First-principles data

r²SCAN predicts that Ba2GeSi3O10 in P21 has a bulk/shear modulus ratio of 1.65, a v_l of 5.00 km/s, a shear sound velocity of 2.89 km/s, an average sound speed v_avg of 3.21 km/s, a Debye characteristic temperature of 384 K and a κ_ph,min of 0.97 W m⁻¹ K⁻¹.
r²SCAN predicts that Mn2Al5 in C2/m (remark: metallic, and in good metals electrons carry most of the heat) has a bulk/shear modulus ratio of 1.30, a v_l of 6.76 km/s, a shear sound velocity of 4.17 km/s, an average sound speed v_avg of 4.60 km/s, a Debye characteristic temperature of 561 K and a κ_ph,min of 1.4 W m⁻¹ K⁻¹.
r2SCAN+rVV10 gives Ag2MgGaSe4 in I-4 (remark: metallic, and in good metals electrons carry most of the heat) a bulk/shear modulus ratio of 5.84, a v_l of 3.66 km/s, a shear sound velocity of 1.37 km/s, an average sound speed v_avg of 1.55 km/s, a Debye characteristic temperature of 157 K and a κ_ph,min of 0.41 W m⁻¹ K⁻¹.
r²SCAN gives Sr4NiGa3 in Pmm2 (remark: metallic, and in good metals electrons carry most of the heat) a bulk/shear modulus ratio of 2.02, a v_l of 3.50 km/s, a shear sound velocity of 1.91 km/s, an average sound speed v_avg of 2.13 km/s, a Debye characteristic temperature of 204 K and a κ_ph,min of 0.42 W m⁻¹ K⁻¹.